Computed values

According to LDA, 4H-Ag (initialized in the P63/mmc phase) (remark: doubtful) has an average Fermi velocity of 13.54 10⁵ m/s.
According to GGA-PBEsol, KCd4P3 (space group R-3m) has a formation energy per atom of -0.18 eV atom⁻¹.
According to PBE+D3, ordered Sn₀.₇₅Ge₀.₂₅S₂ (space group P2/m) has a directionally averaged hole effective mass (harmonic mean) of 0.833 m_0.
According to GGA-PBE, an atomically thin sheet of SnNb₂Se₆ (lattice parameters set to SnNb₂S₆ values) has an E_vac − E_F of 4.86 eV.
According to Stillinger-Weber (force field), an atomically thin sheet of ordered W₀.₅Mo₀.₅Se₂ (remark: without LO-TO splitting) has a highest-frequency Γ mode without LO–TO splitting of 392 cm^-1.
At the PW91 level, ordered Sc₀.₂₅In₀.₅Ga₀.₂₅N (space group Cm) shows a computed minimum vertical band gap of 1.048 eV.
According to r²SCAN, PbGe₇ (space group P3m1) (uniaxially strained by +3.6% along [11̄00]) has a density of electronic states g(E) within roughly 0.2 eV on either side of the Fermi level of 0.119 states/eV per atom.
According to GGA-PBE, MgAgP (space group Pnma) (+1.5% biaxial strain in the (001) plane) has a unit-cell parameter a of 6.950 Å, a cell parameter along the b axis of 4.055 Å, a cell parameter along the c axis of 7.666 Å, a calculated density of 5.017 g cm⁻³, an avg. NN distance r_NN of 2.568 Å and a d_min(P–first shell) of 2.534 Å.